Computed values

formula & system & functional & remark & Bader net charge on the adsorbed molecule or its fragments [e] & shift in the local vacuum level above the surface upon adsorption [eV] \\
\hline
trisilylamine adsorbed on bare monoclinic HfO2(001) & coverage 0.95 per nm², intact & r2SCAN+rVV10 & the surface is metastable, as it has a lower form; at best metastable, as a reacted form is lower in r2SCAN+rVV10; a bond of the surface opens & 0.23 & -0.26 \\